First-principles data

When sulfur substituting for oxygen adjacent to yttrium substituting for hafnium ($\mathrm{S_{O}}$–$\mathrm{Y_{Hf}}$) in monoclinic hafnia [P2$_{1}$/c, #14] (charge 0, spin 1/2, on the O site with 3 Hf at a mean 2.08 Å, about C1 symmetry, nucleus: Y with 6 O at 2.16 to 2.32 Å and 1 S at 2.90 Å, part of the defect, 2.9 Å from the atom with the most spin) is calculated with PBEsol on HSE06 geometries (remark: this charge is never the stable one), the ∫(ρ↑ − ρ↓) dV over the atom's Voronoi cell is 0.021 electrons.

When magnesium substituting for hafnium adjacent to silicon substituting for hafnium ($\mathrm{Mg_{Hf}}$–$\mathrm{Si_{Hf}}$) in ordered Hf$_{0.5}$Zr$_{0.5}$O$_{2}$ [Pc, #7] (polar orthorhombic phase, Hf and Zr in alternate (001) planes, charge -1, spin 1/2, about C1 symmetry, nucleus: Zr with 7 O at 2.10 to 2.22 Å, 2.15 Å from the atom with the most spin) is calculated with PBEsol on HSE06 geometries (remark: this charge is never the stable one), the ∫(ρ↑ − ρ↓) dV over the atom's Voronoi cell is -0.007 electrons.

When chromium substituting for silicon ($\mathrm{Cr_{Si}}$) in 3C-silicon carbide [F-43m, #216] (3C polytype, charge +1, spin 1/2, about D2d symmetry, nucleus: Si with 4 C at 1.88 to 1.90 Å, 3.1 Å from the atom with the most spin, mean of 8 alike) is calculated with HSE06, the ∫(ρ↑ − ρ↓) dV over the atom's Voronoi cell is 0.008 electrons, the atomic s spin population ρ$_{s}$ (PAW sphere) is 0.003 electrons, the p contribution to the site's PAW-sphere spin magnetisation is 0.005 electrons and the N$_{d}$↑ − N$_{d}$↓ in the atom's PAW sphere is -0.001 electrons.

We ran r2SCAN on HSE06 geometries on Se on Si's site next to Sn on Si's site in diamond cubic Si [Fd-3m] (charge +1, spin 1/2, about C3v symmetry, nucleus: Si with 4 Si at 2.36 Å, 5.81 Å from the atom with the most spin, mean of 6 alike) (remark: probably depends on the cell's size) and found that its ∫(ρ↑ − ρ↓) dV over the atom's Voronoi cell is 0.008 electrons.

We ran DD-PBE0 on HSE06 geometries on Ga on As's site next to Ga on As's site in zinc-blende GaAs [F-43m] (charge +1, spin 1/2, about Cs symmetry, nucleus: Ga with 4 As at 2.44 to 2.45 Å, 5.72 Å from the atom with the most spin, mean of 2 alike) (remark: the ground state is unsure) and found that its ∫(ρ↑ − ρ↓) dV over the atom's Voronoi cell is 0.021 electrons.

We ran r2SCAN on HSE06 geometries on chlorine substituting for oxygen adjacent to lanthanum substituting for zirconium ($\mathrm{Cl_{O}}$–$\mathrm{La_{Zr}}$) in monoclinic zirconium dioxide (charge +1, spin 1/2, on the O site with 3 Zr at a mean 2.09 Å, about C1 symmetry, nucleus: La with 6 O at 2.25 to 2.46 Å and 1 Cl at 2.84 Å, part of the defect, 3.75 Å from the atom with the most spin) (remark: this charge is never the stable one) and found that its ∫(ρ↑ − ρ↓) dV over the atom's Voronoi cell is -0.001 electrons.